With DFT (PBEsol), we obtain for CsRbZn2I6 in Cm (remark: doubtful: it relaxed to a cell whose proportions differ from the given one's by over 8%) an E_f of -1.15 eV/atom.
Calculations on KNaS in P4/nmm with PET-OMat-S+D3(BJ) (machine-learned potential) yield an E_f of -1.16 eV/atom.
With PET-OMAD-S (machine-learned potential), we obtain for monoclinic mercury lead bromide HgPb2Br4 in C2/m an E_f of -0.81 eV/atom.
With TPSS, we obtain for tetragonal potassium bismuth titanium oxide KBiTi2O6 in P4mm (remark: doubtful: it includes the strain energy of another functional's geometry) an E_f of -2.47 eV/atom.
Calculations on monoclinic Ba2MgSe6SrZn2 in C2/m with WC (remark: doubtful: it includes the strain energy of another functional's geometry) yield an E_f of -1.46 eV/atom.
Calculations on trigonal Al3GaN2P2 in P3m1 with r2SCAN+SOC yield an E_f of -0.63 eV/atom.
Calculations on NbMoB2 in Amm2 with optB88-vdW yield an E_f of -0.62 eV/atom.
Calculations on rhombohedral Pb7S5Se2 in R-3m with PET-OMAD-S (machine-learned potential) yield an E_f of -0.54 eV/atom.
Calculations on orthorhombic LuPd intermetallic in Cmcm with PET-MAD-S 1.6 (machine-learned potential) yield an E_f of -0.95 eV/atom.
With optB86b-vdW, we obtain for orthorhombic Cs2Fe4SSe3 in Amm2 (remark: doubtful: it includes the strain energy of another functional's geometry) an E_f of -0.59 eV/atom.
With PET-MAD-S 1.6 (machine-learned potential), we obtain for Sc2Au2CdCu in I4/mmm an E_f of -0.54 eV/atom.
With r2SCAN+D3(BJ)-ATM, we obtain for orthorhombic Br3Cl2NbRb2Se in Fmm2 an E_f of -1.70 eV/atom.